Calculated properties

MEAM (force field) predicts that Co4Pd3(100) surface (Immm) (5.2 Å thick layer) has a surface formation energy of 1.98 J/m².

r2SCAN gives MgScGa (P63/mmc) an E_form of -0.49 eV per atom.

LDA predicts that TiSn2PtS8 (P2/m) has a mean density of states in a window of roughly ±0.4 eV centred on EF of 0.230 states/eV per atom.

SevenNet-l3i5 (machine-learned potential) predicts that ScBiFe2O6 (R3) has a bulk modulus K of 137 GPa.